Formula, Symmetry, System, Theory, Remark, Result
Hf2 Mn3 Re1, No. 166, -, MACE-MPA-0 (machine-learned potential), -, V/N 14.9 Å³/atom
NbWMoS6, Cm, -, r²SCAN+rVV10, -, formation enthalpy -1.12 eV per atom
Ag1 Au1 S8 V4, No. 8, -, DFT (LDA), -, density of states within about 0.4 eV of the Fermi energy 0.589 states/eV per atom
Fe7 In1 N2, No. 225, +0.75% biaxial strain parallel to (001), DFT (r2SCAN), doubtful, magnetic moment per atom 1.72 Bohr magnetons per atom
D022 NbPd3, No. 139, +2.4% biaxial strain parallel to (001), DFT (r2SCAN), -, 589 nm reflectivity 54.51 %; real part of the complex refractive index at 589 nm 4.924; k (589 nm) 2.865; real part of the complex refractive index at 193 nm 0.921; k (193 nm) 2.231
F2 Hg1 Mn1, No. 12, +2% biaxial strain parallel to (001), evGW0@r²SCAN, -, calculated energy band gap 2.06 eV
C4 V1 Zr4, No. 87, -, PET-OMat-S (machine-learned potential), -, Voigt–Reuss–Hill shear modulus 119.4 GPa; VRH-averaged elastic modulus E 291.7 GPa; c11 337.7 GPa; c12 93.83 GPa; c13 81.72 GPa; c33 382.0 GPa
Ba1 Ir1 Pt1 Si2, No. 119, -, DFT (LDA), -, V/N 19.6 Å³/atom